Computed values

compound  symmetry  functional  formation energy [eV per atom]
Li4HfRuO6  C2  r²SCAN  -2.3
YMgPt4  F-43m  r²SCAN  -1.0
Sr2TeSe  P4/mmm  r²SCAN+rVV10  -2.2
BaAu4In4  P42/nmc  r²SCAN  -0.5
Sr5YSe6  C2/m  r²SCAN+rVV10  -2.3
BaRh2Si  Pmmn  r²SCAN  -0.7
Rb2FeCrF6  I4/mmm  r²SCAN+U  -2.8
RhSbS3  Pnma  r²SCAN  -0.5
Sb3SeCl7  Cm  r²SCAN+rVV10  -0.9
NaCrP2O7  P21/c  r²SCAN+U  -2.5
K4H3Cl  Cmmm  r²SCAN+rVV10  -0.8
C12H19N5O2  P-1  r²SCAN+rVV10  -0.1
rubidium metazirconate  Cmcm  r²SCAN  -2.7
ZnIn4Ga  I422  r²SCAN  0.0
RbKSiS3  C2/m  r²SCAN+rVV10  -1.3
Pt2MnIn  I4/mmm  r²SCAN  -0.6
Al2Te5  I4/m  r²SCAN+rVV10  -0.4
Cs2Ag2ThS4  C2/m  r²SCAN+rVV10  -1.4
TaNiIr2  P4/mmm  r²SCAN  -0.6
Ag3V4S8  Cm  r²SCAN  -0.9
MgNiPd2  P4/mmm  r²SCAN  -0.3
KGe3AsP2  Pmc21  r²SCAN+rVV10  -0.2
RbBa2Mg2F9  R3m  r²SCAN  -3.9
Fe6NiRh  Cmmm  r²SCAN  -0.1